{"compound": "P migration along the Σ5 (210)[001] symmetric tilt grain boundary in fcc Cu", "method": "r²SCAN", "remark": "this method missed its lab check", "energy of substitutional P above the most favourable P configuration there [eV]": 0.00, "energy of the P–vacancy complex on Cu sites above the most stable P configuration there [eV]": 0.36, "P interstitial(cy) energy relative to the P ground-state configuration there [eV]": 0.18}